Q: What does r²SCAN+rVV10 give for the etch step *Ti + *OH + HI(g) → *Ti-I + H2O(g) (HI turning OH into H2O) on hydroxylated TiO2(001) (anatase), 4.7 terminal OH nm⁻² (1.28 nm² cell) (remark: the saddle covers only a later part of the step; the saddle may be that of another motion)?
A: The zero-point correction to the activation barrier (from the start of the path) is 0.02 eV and the zero-point correction to the transition-state energy (relative to the separated reactants) is 0.10 eV.

Q: What does LAK + Landauer transport give for Ag at a (20-21)[1-210] STGB in hcp Ru (substituting for Ru, 1.39 solute atoms per nm²) (remark: the same calculation in r2SCAN missed its lab check on pure metals' clean boundaries; may not be converged)?
A: The specific resistance added to the clean boundary's is 0.065 fΩ m², the specific resistance is 0.531 fΩ m², the mean electron reflection probability is 44.5 % and the Landauer conductance per area is 0.8369 ×10¹⁵ S/m².

Q: What does r²SCAN give for an O atom (bonded to 1 In and 3 Ga; to 1 In and 2 Ga without the defect; 2.89 Å from the defect) at interstitial H (charge -1; as a hydroxyl; nearest metals Ga at 2.3 Å, Ga at 2.5 Å, In at 2.5 Å, Ga at 2.9 Å and In at 3.0 Å) in amorphous In-Ga oxide (In:Ga = 1:2) (remark: not checked against measurements; a learned potential made the glass; metals trap two of the electrons, and in HSE06 such forms are almost never as stable as charge +1; includes a lasting rearrangement of the glass; without the cell's charged background, about 0.2 eV higher per unit of positive charge; with the core hole its sign may differ)?
A: The initial-state O 1s binding-energy shift (relative to its element's mean in the defect-free film) is -0.18 eV and the initial-state O 1s binding-energy shift (relative to the same atom without the defect) is 0.42 eV.

Task: estimate the ωB97M-V/C-PCM//B3LYP-D4 result for the aqueous cleavage of the Ge-Ge bond of Ge(OH)-Ge at a corner of a ten-atom cage cut from germanium and capped with H, as on a (111) face (a cluster model of germanium) by water (3 further explicit waters, in pure water, associative path) (remark: this method missed its lab check; no saddle was found, so a constrained structure stands in for it; in ωB97M-V/SMD it lies below a neighboring minimum, so is no barrier from that side).
Answer: Gibbs energy of the second transition state relative to the separated reactants (Ge-Ge breaks, 25 °C) 139.9 kJ/mol

Task: estimate the harmonic transition-state theory on r²SCAN+rVV10//rev-vdW-DF2 result for AlH(CH3)2F* + RuF4* → Ru(CH3)F4* + AlH(CH3)F* on RuAl(110) (Al/Ru termination) (remark: the same calculation in rev-vdW-DF2 missed its lab check on barriers; the energy of spin polarization is rev-vdW-DF2's; only an estimate, as no saddle converged; the slab's lower magnetic state isn't used).
Answer: log10 of the forward rate constant in s⁻¹ (200 °C, per site at unit coverages) 0.9, log10 of the forward rate constant in s⁻¹ (300 °C, per site at unit coverages) 3.0 and log10 of the forward rate constant in s⁻¹ (400 °C, per site at unit coverages) 4.4

Task: estimate the rev-vdW-DF2 result for COOH* on Al/Cu-terminated θ-CuAl2(101).
Answer: net Bader charge on the adsorbate -0.71 e, work function change on adsorption (one adsorbate per 1.41 nm²) 0.01 eV and highest harmonic wavenumber of the adsorbate 3545 cm-1

Task: estimate the rev-vdW-DF2 result for an ordered monolayer of the alcohol C8H18O (R-OH → RO* + ½ H2, R = octyl) on bare (111)-oriented platinum surface (5 molecules per nm², 1 per cell).
Answer: number of gauche bonds in the tails 0 per cell, mean number of bonds to the surface 1 per molecule and bond length from the molecule's O to the surface's Pt 2.02 Å

Task: estimate the r²SCAN on r²SCAN+rVV10 geometries result for a C atom (in C2H6Al; bonded to 3 H and Al) of the adsorbed product of the step AlMe3 → AlMe2* + Me* on bare (110)-oriented copper surface (coverage 0.93 per nm²) (remark: the product may have lower forms).
Answer: Bader charge of C (ground state) -0.67 e, Bader charge of C (with the core hole, counting its charge) -1.37 e and adsorbate's gain of Bader electrons with the core hole (which overstates the charge transfer) 0.61

Task: estimate the HSE06//r²SCAN+rVV10 result for the removal of one surface atom as GeO(g) on Ge(111), with one Cl on each top Ge atom, after adsorbing 2.4 O per nm² (1.25 nm² cell) (remark: not checked against measurements; a rebuilt layer, which a real surface needn't reach; an upper bound).
Answer: removal energy (at the easiest site found, with any ligands taken from the surface) 2.16 eV

Task: estimate the HSE06 result for the Y_Zr-C_O associate in Hf1 O4 Zr1 [Pc] (polar orthorhombic phase, Hf and Zr in alternate (001) planes, charge +2, spin 1/2, on the O site with 2 Hf and 2 Zr at a mean 2.19 Å, about C1 symmetry).
Answer: net spin on all the C atoms 0.56 electrons, net spin on all the Hf atoms 0.09 electrons, net spin on all the O atoms 0.26 electrons, net spin on all the Y atoms 0.00 electrons and net spin on all the Zr atoms 0.08 electrons

Q: What does HSE06 give for the C_i-Mg_C associate in C [Fd-3m] (in its lowest form at each charge)?
A: The relaxation volume (charge -2, Fermi level at the valence band top) is 19.5 Å³, the relaxation volume (charge -2, Fermi level at the conduction band bottom) is 17.8 Å³, the slope of the formation energy with tensile biaxial strain in the (001) plane (charge -2, Fermi level at the valence band top, minimum over orientations) is -1243 meV/%, the slope of the formation energy with tensile biaxial strain in the (001) plane (charge -2, Fermi level at the valence band top, maximum over orientations) is -537 meV/%, the slope of the formation energy with tensile strain under uniaxial stress along [110] (charge -2, Fermi level at the valence band top, minimum over orientations) is -671 meV/% and the slope of the formation energy with tensile strain under uniaxial stress along [110] (charge -2, Fermi level at the valence band top, maximum over orientations) is -214 meV/%.

Q: What does HSE06 give for the H_i-In_Sn associate in rutile SnO2 (charge +1, spin 1/2, about C1 symmetry, nucleus: O with 2 Sn at 2.17 to 2.18 Å and 1 In at 2.30 Å, with the most spin)?
A: The isotropic ¹⁷O hyperfine coupling a is -52.1 MHz, the axial ¹⁷O hyperfine coupling b (A∥ = a + 2b) is -132 MHz, the quadrupole coupling eQVzz/h of ¹⁷O is -13.6 MHz, the field-gradient asymmetry η is 0.28, the net spin on the atom (in its Voronoi cell) is 0.901 electrons and the net s spin on the atom (in its PAW sphere) is 0.013 electrons.

Task: estimate the HISS + transition-state theory with a kT/h prefactor result for an O vacancy near the interface of monoclinic HfO2(001) on amorphous SiO2 (1.7 Å into the monoclinic HfO2 from interface 2, total charge +1, reaction: H in the O vacancy → the vacancy + H on a nearby anion) (remark: one path at one site in one model; not checked against measurements).
Answer: log10 of the zero-point-corrected forward rate per second (at 125 °C) -23.5, log10 of the zero-point-corrected forward rate per second (at 400 °C) -8.4, log10 of the zero-point-corrected reverse rate per second (at 125 °C) 2.6 and log10 of the zero-point-corrected reverse rate per second (at 400 °C) 7.0

Q: What does HSE06 on r²SCAN geometries give for an O atom (neighbours Ga at 1.83 Å (which has 3 O), Ga at 1.88 Å (4 O), Zn at 2.17 Å (4 O); 3.16 Å from the defect) at an O vacancy holding one H (charge 0; as H on metal; the missing O was bonded to 2 Ga and 2 Zn; nearest metals Ga at 1.8 Å, Ga at 2.0 Å, Zn at 2.1 Å, Zn at 2.7 Å and Zn at 2.8 Å) in a-GaZnO (Ga:Zn = 2:1) (remark: not checked against measurements; a learned potential made the glass; this form is never the stable one in HSE06)?
A: The isotropic ¹⁷O hyperfine coupling is -53.1 MHz, the principal ¹⁷O hyperfine value (smallest in size) is -46.1 MHz, the principal ¹⁷O hyperfine value (middle in size) is -46.3 MHz and the principal ¹⁷O hyperfine value (largest in size) is -66.9 MHz.

Task: estimate the r²SCAN+rVV10 result for (Be, Ge) co-doped layered hexagonal AlN with 8.33% Be and 8.33% Ge on the cation sites, layers held flat (stress-free, one quasi-random Al40Be4Ge4N48 cell) (remark: not checked against measurements).
Answer: energy relative to the wurtzite phase 257.4 meV per formula unit

Task: estimate the r²SCAN-D4/SMD//B3LYP-D4 result for the reaction of HF with Si(OH)F2–OSiH3 (model compound for SiO2) that cleaves the Si–O linkage in aqueous solution (1 further explicit water, etchant at 1 mol/L, associative path) (remark: this method missed its lab check).
Answer: Gibbs energy barrier at 25 °C (largest rise from the reactants or any minimum reached first) 41.5 kJ/mol and log10 of the Eyring rate per bond in s⁻¹ (25 °C, 1 mol/L of etchant) 5.5

Task: estimate the r²SCAN ΔSCF result for an O atom (bonded to 2 Hf at 1.99 to 2.11 Å and 2 Zr at 2.14 to 2.82 Å; 3.3 Å from the defect's centre; 3.9 Å into the orthorhombic Hf0.5Zr0.5O2 from the electrode's outer plane that the polarization points towards) at N on O's site (1.5 Å outside the electrode's outer plane that the polarization points towards) in a stack of TiN(111)/o-Hf0.5Zr0.5O2/TiN(111) heterostructure with extra O at an areal density of 5.6 nm⁻² (remark: atoms' shifts narrowly missed their lab check; one small model of the interface; the oxide has a head-to-head domain wall; the oxide's binding energies are probably too high).
Answer: core-level O 1s binding energy (from the Fermi level, calibrated to one measured line) 531.46 eV

Task: estimate the optB88-vdW//rev-vdW-DF2 result for the reaction Si(CH3)3(OH)* → Si(CH3)2(OH)* + CH3* on W(110) (remark: the same calculation in rev-vdW-DF2 missed its lab check).
Answer: activation barrier from the adsorbed reactant 0.93 eV and energy of the transition state relative to the gas-phase reactant -0.20 eV

Q: What does HSE06 ΔSCF on r²SCAN geometries give for the point defect Tc_Zr in monoclinic ZrO2 [P2_1/c] (charge +3, atom: Zr with 7 O at 2.04 to 2.34 Å, 4.0 Å from the defect) (remark: such values missed their lab check, which had only other elements)?
A: The core-level Zr 3d binding-energy shift (relative to the perfect crystal) is 0.72 eV.

Q: What does LAK on r²SCAN geometries give for a Ga atom (bonded to 5 O; 3.11 Å from the defect) at interstitial H (charge -1; as H on metal; nearest metals In at 1.8 Å, In at 1.8 Å, Ga at 3.0 Å, Ga at 3.1 Å and In at 3.3 Å) in a-InGaO (In:Ga = 2:1) (remark: such values missed their lab check; a learned potential made the glass; usually not the lowest form at this charge)?
A: The quadrupole coupling C_Q of ⁷¹Ga is 25.0 MHz.

Task: estimate the HSE06 on r²SCAN geometries result for an O atom (bonded to 2 In and 2 Zn; 3.46 Å from the defect) at an O vacancy (charge +2; the missing O was bonded to 2 In and 2 Zn; nearest metals Zn at 1.7 Å, In at 2.2 Å, In at 2.3 Å, Zn at 2.9 Å and Zn at 3.2 Å) in amorphous In-Zn oxide (In:Zn = 1:2) (remark: such values missed their lab check; a learned potential made the glass).
Answer: quadrupole coupling C_Q of ¹⁷O -2.88 MHz

Q: What does HSE06-D3(BJ)//r²SCAN+rVV10 with a ωB97M-V cluster correction give for the etch step (*O)3Si(OH) + HF(g) + NH3(g) → (*O)2SiF(OH) + *OH + NH3(g) (HF breaking the Si-O back bond, with NH3 as the proton's relay) on amorphous SiO2 carrying 2.1 O-bound trimethylsilyl groups and 2.1 OH on each square nanometer (at the Si that starts bonded to O at 1.60, O at 1.61, O at 1.62 and O at 1.65 Å, whose 1.61 Å bond breaks, 1.45 nm² cell) (remark: r2SCAN+rVV10 missed its lab check on barriers; a lower path may exist; a proton is already shared or passed in the adsorbed state; one patch of a glass that a learned potential made; one site of one small amorphous model)?
A: The activation barrier (from the adsorbed state) is 1.55 eV.

Task: estimate the r²SCAN result for a Ga atom (bonded to 5 O; 2.60 Å from the defect) at an O vacancy holding two H (charge +2; as one H on metal and a hydroxyl; the missing O was bonded to 3 Ga; nearest metals Ga at 1.9 Å, Ga at 2.0 Å, Ga at 2.4 Å, In at 3.3 Å and Ga at 3.3 Å) in a-InGaO (In:Ga = 1:1) (remark: not checked against measurements; a learned potential made the glass; without the cell's charged background, about 0.2 eV higher per unit of positive charge; with the core hole its sign may differ).
Answer: initial-state Ga 1s binding-energy shift (relative to its element's mean in the defect-free film) 0.18 eV and initial-state Ga 1s binding-energy shift (relative to the same atom without the defect) 0.42 eV

Task: estimate the optB86b-vdW on r²SCAN geometries result for vacancy-assisted Hf migration in Al1 C1 V2 [P6_3/mmc] (on Al's site, paired with a vacancy of Al) (remark: not checked against measurements; activation energies built on it missed their lab check).
Answer: migration barrier (within the (001) plane) 0.87 eV and top of the highest hop in which the guest moves (above the lowest guest-vacancy pair) 0.87 eV